{"formula": "Na2CaHgF8", "sg": "P2/m", "xc": "r2SCAN", "net moment [μB per atom]": 0.0}
{"formula": "Au(AsF6)F", "sg": "Imma", "xc": "r2SCAN", "net moment [μB per atom]": 0.0}
{"formula": "ZrTiCo", "sg": "Imma", "xc": "r2SCAN", "net moment [μB per atom]": 0.0}
{"formula": "HgRuBr2F4", "sg": "C2/m", "xc": "r2SCAN+rVV10", "net moment [μB per atom]": 0.0}
{"formula": "LiO2 (lithium superoxide)", "sg": "Pbca", "xc": "r2SCAN", "net moment [μB per atom]": 0.0}
{"formula": "V6PtGa5", "sg": "Immm", "xc": "r2SCAN", "net moment [μB per atom]": 0.0}
{"formula": "ScFe5Al7", "sg": "Imm2", "xc": "r2SCAN", "net moment [μB per atom]": 0.8}
{"formula": "VCoNi2", "sg": "Amm2", "xc": "r2SCAN", "net moment [μB per atom]": 0.0}
{"formula": "YbOsO3", "sg": "Cmcm", "xc": "r2SCAN", "net moment [μB per atom]": 0.1}
{"formula": "Sr2Pt2O7", "sg": "Fd-3m", "xc": "r2SCAN", "net moment [μB per atom]": 0.2}
{"formula": "La2Rh4GeAs3", "sg": "P-4m2", "xc": "r2SCAN", "net moment [μB per atom]": 0.1}
{"formula": "Ti3S4", "sg": "Cmmm", "xc": "r2SCAN", "net moment [μB per atom]": 0.0}
{"formula": "Li2EuHfF8", "sg": "I-4", "xc": "r2SCAN", "net moment [μB per atom]": 0.6}
{"formula": "Cs2RuTe3O12", "sg": "R-3m", "xc": "r2SCAN", "net moment [μB per atom]": 0.0}
{"formula": "La3PdGe2", "sg": "Pnma", "xc": "r2SCAN", "net moment [μB per atom]": 0.2}
{"formula": "Ti3Cr2Ge3", "sg": "P6_3/mcm", "xc": "r2SCAN", "net moment [μB per atom]": 0.0}
{"formula": "CeAmSe3", "sg": "Cmcm", "xc": "r2SCAN+rVV10", "net moment [μB per atom]": 1.4}
{"formula": "KLiOsBr6", "sg": "P-31c", "xc": "r2SCAN+rVV10", "net moment [μB per atom]": 0.2}
{"formula": "CuAl2O4 (copper aluminate)", "sg": "I4_1/amd", "xc": "r2SCAN", "net moment [μB per atom]": 0.0}
{"formula": "La5Fe2Bi", "sg": "Fmmm", "xc": "r2SCAN", "net moment [μB per atom]": 0.0}
{"formula": "Mn2Ni3Rh3", "sg": "Pmmm", "xc": "r2SCAN", "net moment [μB per atom]": 0.0}
{"formula": "Ti6NiPt5", "sg": "C2/m", "xc": "r2SCAN", "net moment [μB per atom]": 0.0}
{"formula": "FeTi(PO4)2", "sg": "P2_1/m", "xc": "r2SCAN+U", "net moment [μB per atom]": 0.0}
{"formula": "Ni4Ir3", "sg": "I4/mmm", "xc": "r2SCAN", "net moment [μB per atom]": 0.0}